Calculated properties

When the bcc Mo(110) / 7.1 O atoms per nm² / bcc W(110) junction (listed from the bottom up, strained by up to 0.3%, close-packed rows parallel) is calculated with PBEsol+SOC + Landauer transport (remark: the same calculation in r2SCAN missed its lab check on sharp joins of pure metals; an idealized interface), the specific resistance is 1.21 fΩ m², the 1 − T̄ for electrons incident from the lower Mo (T̄ = mean transmission probability) is 62.9 %, the ⟨R⟩ for electrons impinging from the top W lead is 42.3 % and the Landauer–Büttiker conductance per unit area is 0.4343 ×10¹⁵ S/m².

When interstitial H near the interfaces of SiO2 on 4H-SiC(0001) and (000-1) (4.6 Å into the 4H-SiC from interface 1, the Si face, (0001), of 4H-SiC against SiO2, bonded to 1 C + 1 Si at charge +1, bonded to 3 Si at charge -1) is calculated with r2SCAN (remark: one site in one model; a metastable level in HSE06; its depth differs with its charge; the same calculation in HSE06 missed its lab check), the Et − Ev (0/-1), 4H-SiC is 0.92 eV.

We ran HSE06 on r²SCAN geometries on an O atom (bonded to 3 Ga at 1.84 to 1.96 Å) in amorphous Ga2O3 (defect-free, quenched sample 4) (remark: such values missed their lab check; a learned potential made the glass) and found that its ¹⁷O quadrupole coupling C_Q (eQV_zz/h) is 5.90 MHz.

When the gas-phase dissociative ionization e⁻ + GeMe(CF3) → Ge(CF3) + CH3⁺ + 2 e⁻ is calculated with r²SCAN-D4//ωB97X-D3(BJ) (remark: not checked against measurements), the thermochemical reaction threshold ΔE(0 K) is 12.80 eV.

When the (10-12) surface of hexagonal NbSi2 (space group P6422, hexagonal) (outer planes as cut: Si2/Si/NbSi/Nb at depths of 0.0/0.5/0.9/1.3 Å) is calculated with rev-vdW-DF2 (remark: not checked against measurements), the surface formation energy (at mid-range chemical potentials) is 2.1 J/m2, the surface formation energy (Si-poor limit) is 2.2 J/m2 and the surface formation energy (Si-rich limit) is 2.0 J/m2.

We ran scalar-relativistic LDA on a pair of neutral I and Os atoms in vacuum (lowest electronic state found, relative to the separate atoms) (remark: not checked against measurements; lacks spin-orbit coupling, which matters here) and found that its interaction potential at an internuclear distance of 1.2 Å is 130.8 eV, its interaction potential at an internuclear distance of 1.3 Å is 84.27 eV, its interaction potential at an internuclear distance of 1.4 Å is 53.29 eV, its interaction potential at an internuclear distance of 1.5 Å is 33.04 eV, its interaction potential at an internuclear distance of 1.6 Å is 19.84 eV and its interaction potential at an internuclear distance of 1.8 Å is 5.250 eV.

When a substitutional tellurium dopant in Si (charge +2, no free-carrier scattering, 1e20 defects/cm³) is calculated with r²SCAN + T-matrix and Boltzmann transport (remark: this method missed its lab check on dopants that give free carriers), the average defect scattering rate of 1 THz phonons from the force-constant difference alone is 0.016 ns⁻¹, the average defect scattering rate of 1.5 THz phonons from the force-constant difference alone is 0.096 ns⁻¹, the average defect scattering rate of 2 THz phonons from the force-constant difference alone is 0.37 ns⁻¹, the average defect scattering rate of 3 THz phonons from the force-constant difference alone is 4.0 ns⁻¹, the average defect scattering rate of 4 THz phonons from the force-constant difference alone is 36 ns⁻¹ and the average defect scattering rate of 6 THz phonons from the force-constant difference alone is 22 ns⁻¹.

We ran B2GP-PLYP-D3(BJ)//ωB97X-D3(BJ) on the gas-phase reaction e + W(NO) → NO⁺ + W + 2e (remark: not checked against measurements; a ground state's spin is unsure) and found that its thermochemical reaction threshold ΔE(0 K) is 12.24 eV.